DFT results

crystal, case, theory, result
monoclinic (P21/c) Hf0.5Zr0.5O2 with Fe on 6.25% of the cation sites and compensating vacancies on 1.56% of the O sites, "stress-free, one quasi-random Hf15Zr15Fe2O63 cell", r2SCAN+rVV10, average Bader charge per Fe atom 1.86 e; average Bader charge per Hf atom 2.72 e; average Bader charge per Zr atom 2.68 e; average Bader charge per O atom -1.34 e
"Hf0.5Zr0.5O2:Fe (Pca2₁, 18.8% cation-site substitution, 4.69% of O sites vacant for charge balance)", "zero stress, one Hf13Zr13Fe6O61 special quasirandom structure (SQS)", r2SCAN+rVV10, average Bader charge per Fe atom 1.84 e; average Bader charge per Hf atom 2.72 e; average Bader charge per Zr atom 2.68 e; average Bader charge per O atom -1.33 e
Fe-doped monoclinic ZrO2 (P21/c) with Fe on 6.25% of cation sites and charge-compensating vacancies on 1.56% of O sites, "zero stress, one Zr30Fe2O63 special quasirandom structure (SQS)", r2SCAN+rVV10, average Bader charge per Fe atom 1.86 e; average Bader charge per Zr atom 2.68 e; average Bader charge per O atom -1.34 e